Computed values

Q: What does revPBE give for a sheet of SnPtSe4?
A: The CBM depth below vacuum is 4.46 eV.

Task: estimate the DFT (PBE) result for a two-dimensional structure of AlB<sub>3</sub>N<sub>2</sub>P<sub>2</sub> (+3% biaxial strain in its plane) (remark: doubtful).
Answer: CBM depth below vacuum 3.62 eV

Task: estimate the r2SCAN meta-GGA result for a two-dimensional structure of HfSTe (+1% biaxial strain in its plane) (remark: doubtful).
Answer: CBM depth below vacuum 4.55 eV

Q: What does SCAN give for a two-dimensional structure of Mn<sub>2</sub>AsPS<sub>6</sub> (+1.5% biaxial strain in its plane) (remark: doubtful)?
A: The CBM depth below vacuum is 5.61 eV.

Q: What does optB86b-vdW give for a two-dimensional structure of Sn<sub>3</sub>PbO<sub>4</sub> (-0.8% uniaxial strain in its plane, at right angles to a shortest lattice vector) (remark: doubtful)?
A: The CBM depth below vacuum is 2.89 eV.

Task: estimate the r2SCAN meta-GGA result for a two-dimensional structure of Ga<sub>2</sub>SeS (-2% biaxial strain in its plane) (remark: doubtful).
Answer: CBM depth below vacuum 3.64 eV

Task: estimate the DFT-LDA result for a two-dimensional structure of SnSe<sub>2</sub> (+2.4% biaxial strain in its plane).
Answer: CBM depth below vacuum 5.55 eV

Task: estimate the LAK result for a two-dimensional structure of MoS<sub>2</sub> (+2% biaxial strain in its plane).
Answer: CBM depth below vacuum 4.86 eV